Simulation summary

crystal  system  method  remark  mean energy of the lowest majority-spin Ce f level in the conduction band (above the valence band edge) [eV]  bottom of the lowest majority-spin Ce f level in the conduction band (above the valence band edge) [eV]  top of the lowest majority-spin Ce f level in the conduction band (above the valence band edge) [eV]  filling of the lowest majority-spin Ce f level in the conduction band [%]  share on Ce of the lowest majority-spin Ce f level in the conduction band [%]
α-Ga2O3 (R-3c) with Ce on 6.25% of the Ga sites (2.6×10²¹ cm⁻³)  periodic array of neutral dopants, at the undoped r2SCAN lattice, no spin-orbit coupling  r2SCAN  not checked against measurements; dopant states pin the Fermi level, so the carrier count is an estimate  4.28  4.26  4.29  93  97